bare Cu(111) versus amorphous Si3N4 with 4.3 NH2 and 4.3 NH per nm², initial uptake of pentakis(dimethylamido)tantalum with no inhibitor, precursor at 10 Pa; transition-state theory on optB88-vdW//r²SCAN+rVV10 (no better than guessing on published processes) (remark: r2SCAN+rVV10 missed its lab check on sticking probabilities; first steps on ideal surfaces, not a film's selectivity; one patch of a glass that a learned potential made; the slab has a lower form; this approach missed its lab check on selectivity; uptake on Cu(111) may be too high); log10 of the Cu(111)/Si3N4 uptake rate ratio at 150 °C: 0.5; log10 of the Cu(111)/Si3N4 uptake rate ratio at 250 °C: 1.6; log10 of the Cu(111)/Si3N4 uptake rate ratio at 350 °C: 2.1